Q: What does PBEsol (partly with r²SCAN force constants) + T-matrix and Boltzmann transport give for the Mg interstitial in diamond (C) (charge state -2, free-carrier scattering neglected) (remark: the same calculation in r2SCAN missed its lab check on dopants that give free carriers; from a small supercell, whose images affect the defect strongly)?
A: The lattice thermal conductivity at 300 K (1e17 defects/cm³) is 2290 W/(m K), the lattice thermal conductivity at 300 K (1e18 defects/cm³) is 2070 W/(m K), the lattice thermal conductivity at 300 K (1e19 defects/cm³) is 1250 W/(m K) and the lattice thermal conductivity at 300 K (1e20 defects/cm³) is 455 W/(m K).

Q: What does PBEsol (partly with r²SCAN force constants) + T-matrix and Boltzmann transport give for a Pb dopant on a C site in 3C-SiC (1 × 10^20 defects per cm^3, each with charge +3 and 3 unpaired electrons, no phonon scattering by free carriers) (remark: the same calculation in r2SCAN missed its lab check on dopants that give free carriers; the defect's scattering is probably a little low; leaves out scattering by the defect's spin or reorientation; from a small supercell, whose images affect the defect strongly)?
A: The lattice thermal conductivity at 300 K (free paths limited by boundaries to 20 nm) is 27.2 W/(m K), the lattice thermal conductivity at 300 K (free paths limited by boundaries to 100 nm) is 57.5 W/(m K) and the lattice thermal conductivity at 300 K (free paths limited by boundaries to 1000 nm) is 92.3 W/(m K).

Task: estimate the PBEsol (partly with r²SCAN force constants) + T-matrix and Boltzmann transport result for a C dopant on a N site in wurtzite AlN (charge state +5, off-site C (interstitial–vacancy-like), free-carrier scattering neglected, directionally averaged) (remark: the same calculation in r2SCAN missed its lab check on dopants that give free carriers; the defect's scattering is probably a little low).
Answer: lattice thermal conductivity at 300 K (1e17 defects/cm³) 311 W/(m K), lattice thermal conductivity at 300 K (1e18 defects/cm³) 295 W/(m K), lattice thermal conductivity at 300 K (1e19 defects/cm³) 211 W/(m K) and lattice thermal conductivity at 300 K (1e20 defects/cm³) 84.5 W/(m K)

Task: estimate the HSE06 (partly with r²SCAN force constants) + T-matrix and Boltzmann transport result for the B interstitial in alpha-GaN (defects of charge +1 at 1×10²⁰ cm⁻³, no scattering by free electrons or holes, mean over crystal directions) (remark: the same calculation in r2SCAN missed its lab check on dopants that give free carriers; the defect's scattering is probably a little low).
Answer: lattice thermal conductivity at 300 K (with only the defect's force-constant change, as if it had no mass) 130 W/(m K)